Q: What does PBE+D3 give for a free-standing 2D crystal of rhombohedral Sb2 Se1 Te2 (space group R3m) (2-layer-thick film) (remark: doubtful)?
A: The electron affinity is 4.09 eV.

Task: estimate the vdW-DF-cx result for hexagonal zirconium titanium nitride ZrTiN2 (11-20) (space group P-6m2) (6.1 Å slab) (remark: doubtful: it includes the strain energy of another functional's geometry).
Answer: specific surface energy 3.06 J m-2

Q: What does DFT (PBE) give for tetragonal F2 H2 K2 Mg1 (0 0 1) (space group I4/mmm) (6.6 Å slab) (remark: doubtful: it includes the strain energy of another functional's geometry)?
A: The specific surface energy is 0.12 J m-2.

Q: What does EAM (force field) give for monoclinic Co-Ni-Cu compound CoNi4Cu (space group Cm)?
A: The S-wave velocity of the polycrystalline material is 2.836 km/s and the Debye temperature (elastic) is 422.0 K.

Q: What does DFT (PBEsol) give for trigonal C2 N1 Zr3 (10-10) (space group P-31m) (14.6 Å slab)?
A: The average nearest-neighbor distance is 2.239 Å, the distance between the top and bottom atomic planes of the slab is 12.90 Å and the minimum nearest-neighbour distance is 2.082 Å.

Q: What does DFT (PBEsol) give for a neutral magnesium-on-zinc antisite (site 3 of 3) in monoclinic magnesium zinc sulfide Mg2Zn3S5 (space group Cm) (30-atom supercell)?
A: The average outward movement of the atoms coordinating the defect site is 0.087 Å and the largest host-atom relaxation distance is 0.090 Å.

Q: What does MACE-MPA-0 (machine-learned potential) give for a neutral titanium monovacancy (site 1 of 2) in trigonal hafnium titanium selenide HfTi4Se10 (space group P-3m1) (45-site supercell, all Δμ = 0 relative to the elemental phases) (remark: doubtful: it includes the strain energy of another functional's geometry)?
A: The formation energy E_f is 5.40 eV.

Task: estimate the DFT (PBE) result for a neutral nickel monovacancy (site 1 of 3) in rhombohedral Ni3 O6 S1 (space group R3) (40-atom supercell).
Answer: total spin magnetic moment of the cell 8 Bohr magnetons and largest atomic spin magnetic moment 1.355 Bohr magnetons